Relaxed structures from a DFT study of interstitial Li at the perfect basal screw dislocation in AlN (P63mc)

They can include metastable forms and reference structures, such as a clean host or a free molecule. Learned potentials proposed many of the starting structures, and made any amorphous part.

The defect in the dipole's cell (Al288LiN288, net moment 1 μB), relaxed in r2SCAN:
577
Lattice="16.2484 -14.9327 1.5532 16.1962 14.9327 -1.5536 0 0 12.4276" pbc="T T T"
N 22.724 7.164 -0.674
Al 10.139 7.748 -0.591
Al 20.932 7.765 -0.493
N 20.936 9.666 -0.464
N 20.893 4.764 -0.403
Al 11.944 5.275 -0.384
N 11.934 7.168 -0.431
N 17.326 7.186 -0.375
Al 15.53 7.77 -0.361
N 15.533 9.663 -0.356
Al 11.942 10.24 -0.437
Al 17.326 10.259 -0.356
N 15.536 4.689 -0.288
Al 17.325 5.293 -0.307
N 17.324 12.154 -0.285
Al 15.532 12.741 -0.254
N 11.927 2.186 -0.167
N 17.315 2.201 -0.14
Al 15.524 2.793 -0.142
N 15.556 -0.298 0.11
N 20.937 -0.304 0.125
Al 17.335 0.304 0.078
Al 11.957 0.285 0.153
N 3.774 2.202 0.187
Al 29.052 2.792 0.187
Al 20.903 -2.259 0.33
Al 15.554 -2.197 0.26
N 10.2 -0.311 0.347
N 25.404 2.193 0.314
N 11.961 -2.801 0.352
Al 10.175 -2.197 0.497
Al 7.441 2.788 0.522
N 10.161 -5.272 0.618
N 7.44 4.685 0.589
Al 25.428 5.25 0.592
Al 22.762 -4.642 0.664
N 22.736 -2.703 0.688
N 26.398 -5.293 0.941
Al 6.533 -4.673 0.922
N 23.645 4.642 0.94
Al 23.639 7.759 0.854
N 6.521 -2.773 0.956
Al 23.624 2.688 0.974
Al 9.226 5.267 0.96
N 9.219 7.168 0.953
Al 26.413 -2.196 1.096
N 20.017 7.202 1.083
Al 12.839 7.758 1.13
N 12.842 9.65 1.124
Al 20.025 10.252 1.108
N 28.2 -2.801 1.214
Al 4.731 -2.199 1.171
N 9.177 2.183 1.235
N 12.849 4.68 1.195
Al 20.012 5.316 1.168
N 14.634 7.174 1.194
Al 18.223 7.779 1.172
N 18.227 9.672 1.187
Al 14.634 10.25 1.201
N 26.427 -0.311 1.256
Al 6.48 0.324 1.305
N 20.015 2.226 1.318
N 18.225 4.704 1.254
Al 14.638 5.279 1.253
N 14.638 12.144 1.285
Al 18.226 12.74 1.277
N 4.72 -0.301 1.376
N 31.78 -0.294 1.449
Al 28.183 0.29 1.422
N 14.627 2.192 1.429
Al 12.839 2.787 1.372
Al 18.218 2.81 1.386
Al 1.12 0.302 1.468
Li 22.239 -0.819 1.615
Al 14.651 0.293 1.646
Al 20.025 0.352 1.645
N 14.649 -12.734 1.677
Al 18.241 -12.134 1.703
N 12.875 -0.306 1.722
N 18.261 -0.288 1.655
N 28.145 2.191 1.728
N 18.256 -10.235 1.844
N 14.658 -2.791 1.83
Al 18.253 -2.191 1.832
Al 4.682 2.807 1.783
N 12.867 -10.245 1.913
Al 14.659 -9.654 1.853
Al 20.047 -9.641 1.931
N 14.655 -7.757 1.914
Al 18.251 -7.166 1.932
N 18.256 -5.269 1.919
Al 14.656 -4.687 1.912
N 20.046 -2.785 1.936
Al 12.865 -2.202 1.877
Al 9.221 0.269 1.893
N 6.436 2.177 1.943
Al 26.356 2.783 1.892
N 20.048 -7.745 2.019
Al 12.858 -7.172 1.983
N 12.864 -5.278 1.994
Al 20.049 -4.689 2.004
N 9.236 -2.779 2.095
N 26.369 4.677 2.102
Al 6.506 5.268 2.132
N 9.234 -7.772 2.16
Al 23.673 -7.173 2.249
N 23.689 -5.263 2.231
Al 9.245 -4.68 2.185
N 7.452 -5.268 2.449
Al 23.823 -2.315 2.356
N 23.899 -0.501 2.392
N 22.726 7.168 2.431
Al 25.516 -4.744 2.504
Al 7.454 -2.19 2.498
Al 22.734 5.261 2.498
Al 10.142 7.736 2.534
N 25.572 -2.879 2.621
N 10.157 4.677 2.559
Al 20.935 7.772 2.616
N 20.938 9.669 2.645
N 3.821 -2.783 2.724
N 7.502 -0.295 2.71
N 22.674 2.171 2.733
N 20.93 4.708 2.708
Al 11.947 5.271 2.724
N 11.938 7.162 2.678
N 17.325 7.182 2.733
Al 15.531 7.767 2.747
Al 11.945 10.229 2.679
Al 29.093 -2.201 2.803
Al 10.152 2.79 2.776
N 15.538 4.686 2.821
Al 17.326 5.288 2.803
N 15.534 9.661 2.753
Al 17.326 10.257 2.751
N 17.325 12.152 2.824
Al 25.505 0.229 2.877
N 11.928 2.186 2.939
Al 20.931 2.808 2.852
Al 15.532 12.739 2.856
N 2.026 -0.294 2.995
N 29.098 -0.304 2.962
Al 3.807 0.31 2.979
Al 30.875 0.296 3.022
N 17.322 2.197 2.962
Al 15.53 2.79 2.963
N 17.342 -12.732 3.232
Al 15.552 -12.141 3.246
N 15.565 -0.299 3.215
N 21.022 -0.326 3.239
Al 17.348 0.302 3.185
Al 11.958 0.285 3.259
N 3.774 2.201 3.294
Al 29.058 2.791 3.293
N 15.561 -10.243 3.39
Al 17.352 -9.65 3.404
N 17.352 -2.785 3.389
Al 15.558 -2.198 3.366
N 20.956 -10.226 3.486
Al 11.959 -9.656 3.492
N 11.95 -7.758 3.542
N 17.352 -7.754 3.477
Al 15.555 -7.169 3.468
N 15.56 -5.273 3.466
Al 17.352 -4.683 3.464
N 11.961 -2.801 3.458
Al 20.977 -2.245 3.514
N 10.2 -0.311 3.453
N 25.423 2.175 3.458
Al 20.956 -7.177 3.595
N 20.96 -5.28 3.573
Al 11.957 -4.694 3.553
Al 10.175 -2.197 3.603
Al 22.816 0.348 3.555
Al 7.441 2.786 3.63
Al 10.153 -7.173 3.694
N 10.16 -5.273 3.721
N 7.439 4.681 3.697
Al 25.455 5.278 3.699
N 22.755 -7.763 3.777
Al 22.764 -4.724 3.784
N 22.753 -2.849 3.802
Al 6.535 -4.673 4.028
Al 23.643 7.762 3.96
N 26.404 -5.311 4.083
N 6.522 -2.773 4.062
Al 23.689 2.828 4.105
N 23.668 4.71 4.053
Al 9.228 5.257 4.071
N 9.22 7.151 4.068
Al 26.431 -2.217 4.224
N 20.021 7.188 4.184
Al 12.839 7.756 4.241
N 12.845 9.647 4.239
Al 20.025 10.256 4.215
N 28.211 -2.814 4.337
Al 4.731 -2.199 4.277
N 9.178 2.183 4.342
N 12.848 4.679 4.304
Al 20.023 5.295 4.262
N 14.634 7.171 4.301
Al 18.227 7.773 4.277
N 18.229 9.668 4.294
Al 14.635 10.248 4.31
N 26.462 -0.333 4.411
Al 6.48 0.323 4.413
N 20 2.182 4.433
N 18.232 4.693 4.359
Al 14.638 5.277 4.36
N 14.64 12.142 4.396
Al 18.226 12.741 4.385
N 4.719 -0.301 4.483
Al 28.202 0.288 4.547
N 14.628 2.191 4.532
Al 12.839 2.786 4.479
Al 18.221 2.793 4.492
N 31.78 -0.295 4.558
Al 1.12 0.301 4.575
Al 14.653 0.291 4.749
Al 20.055 0.291 4.749
N 14.652 -12.736 4.783
Al 18.24 -12.136 4.809
N 12.875 -0.306 4.827
N 18.266 -0.301 4.756
N 28.163 2.191 4.841
N 14.658 -2.791 4.934
Al 18.254 -2.2 4.935
Al 4.682 2.804 4.891
N 12.869 -10.245 5.019
N 18.255 -10.237 4.95
Al 14.66 -9.654 4.959
Al 20.046 -9.646 5.041
N 14.655 -7.757 5.02
Al 18.252 -7.167 5.04
N 18.255 -5.271 5.027
Al 14.656 -4.687 5.018
Al 12.866 -2.202 4.982
Al 9.221 0.269 4.999
Al 26.384 2.79 5.003
N 20.047 -7.753 5.131
Al 12.859 -7.171 5.088
N 12.864 -5.278 5.099
Al 20.051 -4.693 5.111
N 20.042 -2.794 5.051
N 6.436 2.175 5.051
N 9.236 -2.78 5.201
N 23.749 -0.316 5.207
N 26.379 4.684 5.209
Al 6.505 5.263 5.243
N 9.243 -7.755 5.267
Al 9.246 -4.681 5.29
Al 23.692 -2.201 5.348
Al 23.677 -7.192 5.367
N 23.689 -5.299 5.351
N 22.723 7.182 5.54
N 7.453 -5.266 5.555
Al 25.481 -4.703 5.61
Al 7.454 -2.19 5.604
Al 22.725 5.285 5.61
Al 10.135 7.752 5.636
N 25.473 -2.806 5.719
N 10.157 4.674 5.669
Al 20.93 7.774 5.719
N 20.936 9.67 5.75
N 3.82 -2.781 5.831
N 7.503 -0.296 5.817
N 22.662 2.169 5.774
N 20.928 4.703 5.813
Al 11.943 5.274 5.831
N 11.931 7.168 5.786
N 17.326 7.18 5.837
Al 11.935 10.237 5.783
Al 29.097 -2.201 5.917
Al 10.152 2.789 5.885
Al 20.908 2.803 5.945
N 15.536 4.686 5.927
Al 17.327 5.285 5.905
Al 15.531 7.767 5.854
N 15.534 9.661 5.862
Al 17.327 10.256 5.858
N 17.325 12.152 5.931
Al 25.451 0.264 5.95
N 11.927 2.185 6.045
Al 15.532 12.74 5.965
N 2.025 -0.293 6.103
N 29.108 -0.305 6.082
Al 3.807 0.31 6.086
Al 30.881 0.297 6.135
N 17.315 2.194 6.067
Al 15.527 2.789 6.068
N 17.343 -12.733 6.34
N 15.561 -0.299 6.318
Al 17.346 0.298 6.283
Al 15.554 -12.141 6.353
N 20.944 -0.308 6.378
Al 11.958 0.284 6.365
N 3.774 2.201 6.402
Al 29.066 2.793 6.405
N 15.562 -10.243 6.497
Al 17.353 -9.65 6.511
N 17.348 -2.787 6.494
Al 15.556 -2.198 6.47
Al 22.705 0.331 6.535
N 25.408 2.19 6.543
N 20.956 -10.231 6.594
Al 11.969 -9.652 6.601
N 17.351 -7.754 6.584
Al 15.555 -7.168 6.574
N 15.558 -5.273 6.573
Al 17.351 -4.684 6.569
N 11.961 -2.8 6.563
Al 20.96 -2.209 6.604
N 10.2 -0.311 6.559
N 11.954 -7.755 6.65
Al 20.959 -7.175 6.703
N 20.964 -5.277 6.68
Al 11.958 -4.692 6.659
Al 10.175 -2.196 6.709
Al 7.442 2.786 6.739
Al 10.158 -7.166 6.804
N 10.162 -5.268 6.829
N 7.44 4.681 6.806
Al 25.45 5.281 6.802
N 22.752 -7.772 6.891
Al 22.761 -4.691 6.869
N 22.739 -2.798 6.865
Al 6.534 -4.671 7.134
N 23.659 4.699 7.146
Al 23.643 7.775 7.066
N 26.39 -5.286 7.18
N 6.521 -2.772 7.169
Al 23.668 2.808 7.18
Al 9.226 5.265 7.176
N 9.216 7.164 7.171
Al 26.402 -2.195 7.316
N 20.019 7.189 7.287
Al 12.835 7.762 7.346
N 12.838 9.654 7.343
Al 20.024 10.259 7.32
N 28.187 -2.803 7.439
Al 4.731 -2.198 7.384
N 12.845 4.682 7.41
Al 20.016 5.296 7.365
N 14.63 7.174 7.407
Al 18.225 7.774 7.382
N 18.23 9.668 7.401
Al 14.63 10.251 7.416
N 26.425 -0.311 7.492
Al 6.481 0.323 7.52
N 9.178 2.182 7.45
N 19.986 2.203 7.542
N 18.225 4.698 7.465
Al 14.635 5.279 7.464
N 14.63 12.146 7.501
Al 18.227 12.743 7.491
N 4.72 -0.301 7.59
Al 28.182 0.291 7.647
N 14.622 2.191 7.637
Al 12.835 2.788 7.585
Al 18.207 2.801 7.597
N 31.783 -0.295 7.669
Al 1.121 0.303 7.684
N 14.658 -12.735 7.893
Al 18.241 -12.136 7.917
N 12.872 -0.306 7.933
N 18.237 -0.299 7.869
Al 14.648 0.292 7.853
Al 20.01 0.315 7.863
N 28.152 2.195 7.942
N 14.655 -2.791 8.039
Al 18.246 -2.198 8.039
Al 4.683 2.807 7.998
N 12.874 -10.244 8.128
N 18.255 -10.237 8.057
Al 14.664 -9.653 8.067
Al 20.046 -9.644 8.147
N 14.656 -7.757 8.127
Al 18.251 -7.167 8.146
N 18.254 -5.271 8.133
Al 14.655 -4.687 8.124
N 20.035 -2.789 8.148
Al 12.864 -2.201 8.088
Al 9.222 0.268 8.107
Al 26.372 2.796 8.1
N 20.046 -7.752 8.238
Al 12.861 -7.169 8.196
N 12.864 -5.276 8.206
Al 20.05 -4.687 8.211
N 23.731 -0.314 8.161
N 6.436 2.175 8.158
N 9.237 -2.776 8.307
N 26.376 4.689 8.31
Al 6.506 5.27 8.349
N 9.24 -7.752 8.372
N 23.678 -5.273 8.45
Al 9.248 -4.675 8.397
Al 23.677 -2.199 8.419
Al 23.672 -7.175 8.469
N 22.721 7.193 8.639
N 7.454 -5.257 8.662
Al 25.472 -4.683 8.713
Al 7.454 -2.19 8.711
Al 22.722 5.301 8.704
Al 10.131 7.761 8.74
N 25.457 -2.784 8.821
N 22.652 2.185 8.825
N 10.155 4.677 8.774
Al 20.928 7.781 8.822
N 3.821 -2.779 8.937
N 7.503 -0.295 8.924
N 20.925 4.717 8.92
Al 11.941 5.278 8.938
N 11.927 7.173 8.892
N 17.323 7.185 8.943
N 20.935 9.675 8.855
Al 11.931 10.243 8.889
Al 29.085 -2.196 9.02
Al 10.151 2.791 8.992
Al 20.897 2.821 9.046
N 15.531 4.688 9.032
Al 17.319 5.291 9.009
Al 15.529 7.77 8.959
N 15.534 9.663 8.965
Al 17.326 10.259 8.963
N 17.325 12.154 9.035
Al 25.428 0.27 9.052
Al 15.532 12.742 9.067
N 2.027 -0.292 9.21
N 29.093 -0.301 9.183
Al 3.808 0.311 9.193
Al 30.871 0.298 9.239
N 11.927 2.186 9.154
N 17.301 2.198 9.172
Al 15.516 2.792 9.173
N 17.344 -12.732 9.448
N 15.547 -0.3 9.427
Al 17.324 0.302 9.39
Al 15.555 -12.14 9.463
N 20.927 -0.293 9.471
Al 11.958 0.285 9.473
Al 22.688 0.345 9.486
N 3.775 2.202 9.509
Al 29.058 2.794 9.509
N 15.563 -10.242 9.606
Al 17.353 -9.649 9.618
N 17.339 -2.789 9.597
Al 15.548 -2.198 9.576
N 25.39 2.197 9.633
N 20.957 -10.226 9.702
Al 11.967 -9.65 9.706
N 17.35 -7.754 9.691
Al 15.554 -7.168 9.682
N 15.555 -5.273 9.68
Al 17.347 -4.685 9.674
N 11.963 -2.799 9.672
Al 20.948 -2.199 9.691
N 10.2 -0.311 9.668
N 11.953 -7.753 9.756
Al 20.96 -7.171 9.806
N 20.963 -5.275 9.781
Al 11.959 -4.691 9.767
Al 10.175 -2.196 9.818
Al 7.441 2.787 9.845
Al 10.158 -7.162 9.91
N 10.162 -5.265 9.935
N 7.438 4.682 9.911
Al 25.454 5.293 9.903
N 22.754 -7.761 9.997
Al 22.754 -4.674 9.973
N 22.728 -2.777 9.962
Al 6.534 -4.671 10.243
Al 23.655 2.861 10.224
N 23.666 4.736 10.226
Al 23.64 7.762 10.179
N 26.381 -5.273 10.282
N 6.522 -2.772 10.277
Al 9.223 5.267 10.279
N 9.21 7.166 10.273
Al 26.39 -2.181 10.422
N 20.015 7.205 10.39
N 12.844 9.654 10.443
Al 20.024 10.255 10.429
N 28.177 -2.797 10.545
Al 4.731 -2.199 10.492
N 12.846 4.682 10.515
Al 20.005 5.321 10.465
N 14.632 7.175 10.514
Al 12.838 7.763 10.45
Al 18.221 7.781 10.489
N 18.227 9.673 10.507
Al 14.633 10.252 10.52
N 26.41 -0.298 10.597
Al 6.481 0.323 10.626
N 9.178 2.184 10.557
N 19.961 2.208 10.637
N 18.218 4.705 10.568
Al 14.636 5.28 10.573
N 14.636 12.146 10.603
Al 18.226 12.741 10.597
N 4.72 -0.301 10.697
N 14.625 2.193 10.75
Al 12.836 2.788 10.693
Al 18.188 2.809 10.697
N 31.781 -0.293 10.771
Al 1.12 0.303 10.789
Al 28.171 0.294 10.752
N 14.652 -12.734 10.998
Al 18.242 -12.133 11.025
N 12.872 -0.305 11.043
N 18.224 -0.301 10.971
Al 14.648 0.293 10.965
Al 19.984 0.32 10.955
N 28.144 2.197 11.045
Al 18.229 -2.199 11.14
N 23.716 -0.267 11.139
Al 4.683 2.807 11.104
N 12.87 -10.243 11.235
N 18.257 -10.234 11.165
Al 14.661 -9.653 11.174
N 14.655 -7.756 11.235
N 18.248 -5.273 11.24
Al 14.655 -4.687 11.233
N 14.657 -2.791 11.15
N 20.016 -2.803 11.225
Al 12.864 -2.201 11.198
Al 9.222 0.27 11.214
Al 26.36 2.796 11.202
Al 20.048 -9.639 11.255
N 20.048 -7.742 11.346
Al 12.859 -7.17 11.304
Al 18.248 -7.168 11.253
N 12.863 -5.277 11.315
Al 20.041 -4.701 11.307
N 6.436 2.176 11.265
N 9.237 -2.78 11.416
N 26.366 4.687 11.414
N 9.243 -7.744 11.477
Al 9.246 -4.682 11.507
Al 23.658 -2.149 11.523
Al 6.505 5.272 11.453
Al 23.669 -7.161 11.576
N 23.67 -5.251 11.561
N 7.451 -5.265 11.771
Al 25.468 -4.672 11.819
Al 7.454 -2.19 11.819
N 22.611 2.393 11.798
Al 22.724 5.25 11.824
N 25.439 -2.765 11.93
N 10.156 4.68 11.879
N 3.82 -2.781 12.045
N 7.503 -0.296 12.032
Al 29.093 -2.193 12.119
Al 10.151 2.792 12.098
Al 20.85 2.896 12.117
Al 25.404 0.297 12.169
N 2.026 -0.292 12.315
N 29.099 -0.298 12.28
Al 3.807 0.311 12.299
Al 30.874 0.299 12.342
Al 22.604 0.603 12.282
N 17.342 -12.731 12.554
Al 15.552 -12.14 12.568
N 15.562 -10.242 12.712
Al 17.352 -9.649 12.726
N 17.35 -2.782 12.714
N 20.957 -10.227 12.807
Al 11.96 -9.653 12.814
N 17.35 -7.753 12.799
Al 15.554 -7.168 12.789
N 15.558 -5.272 12.788
Al 17.35 -4.682 12.786
N 11.951 -7.756 12.864
Al 20.962 -7.159 12.915
N 20.968 -5.249 12.891
Al 11.957 -4.694 12.875
Al 10.153 -7.172 13.022
N 22.752 -7.76 13.1
